First-principles data

Crystal; Space group; Theory; Result
NiRh2Se4; C2/m, no. 12; DFT (r2SCAN); "logarithmic derivative of the magnetic moment with respect to volume 2.03; bulk modulus (K) 73.3 GPa"
Sc4AsPTe2; P2/m, no. 10; DFT (r2SCAN); "electric field gradient Vzz at As -0.28 ×10²¹ V/m²; arsenic electric field gradient (EFG) asymmetry parameter 0.26; unsigned quadrupole coupling constant (QCC) of As 2.10 MHz; highest ν_NQR(As) 1.06 MHz; electric field gradient Vzz at P -0.14 ×10²¹ V/m²; phosphorus electric field gradient (EFG) asymmetry parameter 0.47"
CsTl2SeF; P21/m, no. 11; r2SCAN + spin-orbit coupling; "SOC-induced valence-band spin splitting 0.00 meV; valence-band spin-splitting constant 0.00 eV Å; conduction-band spin splitting 0.00 meV; spin-splitting coefficient αCB 0.00 eV Å"
VCuZn2; P4/mmm, no. 123; DFT (r2SCAN); volume per atom 13 Å³/atom
Ba2GdCl7; P21/c; r2SCAN+rVV10; heat of formation -2.9 eV/atom
Hf3Zr3AlSb2; P-62m; DFT (r2SCAN); "electric field gradient Vzz at Sb 4.45 ×10²¹ V/m²; antimony electric field gradient (EFG) asymmetry parameter 0.00; unsigned quadrupole coupling constant (QCC) of Sb 58.4 MHz; highest ν_NQR(Sb) 17.5 MHz"
Mg3Ni7As4; C2/m, no. 12; DFT (r2SCAN); "Ni 3d PDOS per atom integrated over occupied states 8.9; occupied Ni 3d band center relative to the Fermi level -2.09 eV; As 4s PDOS per atom integrated over occupied states 1.7; occupied As 4s band center relative to the Fermi level -12.43 eV; As 4p PDOS per atom integrated over occupied states 4.2; occupied As 4p band center relative to the Fermi level -4.84 eV"
CeCdI6; P-31m, no. 162; r2SCAN+rVV10 shifted to the HSE06 gap; "n∞ 2.30; optical permittivity ε_opt 5.30; n at 589 nm 2.83; birefringence in the long-wavelength limit 0.072; birefringence at a wavelength of 589 nm 0.212; absorption threshold for vertical transitions at α = 1 μm⁻¹ 1.86 eV"
Zr2Pt2Bi; P4/mbm; DFT (r2SCAN); "N_4d(EF) of Zr in states/(eV·Zr atom) 0.76; N_5d(EF) of Pt in states/(eV·Pt atom) 0.16; N_6s(EF) of Bi in states/(eV·Bi atom) 0.12; N_6p(EF) of Bi in states/(eV·Bi atom) 0.22"
Ni2RhSe4; P-1, no. 2; DFT (r2SCAN); "lightness (L*) 77; CIELAB a* -1; CIELAB yellow-blue coordinate b* 3; metric chroma C*ab 3"
CsScInCl6; P312, no. 149; r2SCAN+rVV10; conduction-band effective mass parallel to the ab plane 8.0 m_0
Y2InGe2; P4/mbm; DFT (r2SCAN); "small-sphere absorption in water over the 400–700 nm range 13 μm²/μm³; small-sphere absorption in water over the 700–1350 nm range 4.5 μm²/μm³"